Computed values

crystal  system  theory  remark  Zn 2p3/2 final-state shift vs. the substrate line [eV]
hydroxylated wurtzite ZnO(0001) (5.6 bridging OH/nm²)  surface Zn atom (bonded to 3 O, and to O of the adsorbate; 1.3 Å below the adsorbate-free surface's top heavy atom) beside intact adsorbed hexafluoroacetylacetone (enol), coverage 0.92 per nm²  r2SCAN ΔSCF on r2SCAN+rVV10 geometries  its lab check passed, but had no case like this; the slab has an unscreened polarization field; a bond of the surface opens  0.33